DFT results

β-Si3N4(0001) at surface densities of 6.0 Cl nm⁻² and 6.0 NH nm⁻², etch step (*N)2SiCl2 + HF(g) → (*N)SiCl2F + *NH (HF breaking the Si-N back bond; once the site has reacted with 1 HCl; the site also has a dative bond to *NH2), 1.50 nm² cell; r²SCAN+rVV10 (remark: includes the relief of any strain from the step before; other bonds change too); length of the new Si-F bond in the product 1.60 Å; length of the new N-H bond in the product 1.01 Å